{"formula": "yttrium vanadium manganese silicide (YVMnSi2)", "sg": "I-4m2", "xc": "DFT (r2SCAN)", "absorptive part of the interband relative permittivity at 3 eV": 14, "absorptive part of the interband relative permittivity at 5 eV": 8.1}
{"formula": "rubidium potassium iridium hydride (Rb2KIrH6)", "sg": "Fm-3m", "xc": "r²SCAN shifted to the HSE06 gap + SOC", "direct absorption onset at α = 10 μm⁻¹ [eV]": 5.62, "direct optical absorption coefficient α at λ = 589 nm [per μm]": 0.00, "ideal solar cell efficiency η (thickness L = 0.5 μm, direct absorption) [%]": 0.0}
{"formula": "Y3Mg3Rh2Pt", "sg": "P-62m", "xc": "DFT (r2SCAN)", "free-carrier plasma frequency [eV]": 3.20, "Fermi velocity vF (rms) [×10⁵ m/s]": 3.40, "ρ0 × λ [×10⁻¹⁶ Ω m²]": 18.7, "plasma frequency along the direction where it is lowest [eV]": 2.93, "maximum plasma frequency [eV]": 3.68, "resistivity–mean free path product along the best axis [×10⁻¹⁶ Ω m²]": 14.1}
{"formula": "barium cobalt tantalum oxide (Ba2CoTaO6)", "sg": "Immm", "xc": "r²SCAN+U", "mean atomic volume [A^3/atom]": 13.2}
{"formula": "silver gold aluminum telluride (AgAuAl2Te4)", "sg": "I-4", "xc": "r²SCAN+rVV10", "stiffness coefficient c11 [GPa]": 71.2, "stiffness coefficient c12 [GPa]": 45.8, "stiffness coefficient c13 [GPa]": 46.9, "stiffness coefficient c33 [GPa]": 67.6, "stiffness coefficient c44 [GPa]": 24.8, "stiffness coefficient c66 [GPa]": 26.4}
{"formula": "BaPdPtIn5", "sg": "Imm2", "xc": "DFT (r2SCAN)", "spectral reflectance R(λ) at 450 nm [%]": 57, "spectral reflectance R(λ) at 550 nm [%]": 64, "spectral reflectance R(λ) at 633 nm [%]": 67, "spectral reflectance R(λ) at 650 nm [%]": 67}
{"formula": "yttrium silver magnesium fluoride (YAgMgF6)", "sg": "P42nm", "xc": "r²SCAN shifted to the HSE06 gap", "refractive index extrapolated to infinite wavelength": 1.48, "electronic part of the relative permittivity (εel)": 2.20, "RI at 589 nm": 1.49, "birefringence Δn at long wavelengths": 0.025, "birefringence (λ = 589 nm)": 0.026, "Vd": 78}
{"formula": "NpSbTe", "sg": "P4/nmm", "xc": "r²SCAN+rVV10", "DOS(EF) (with SOC) [per eV per atom]": 0.19}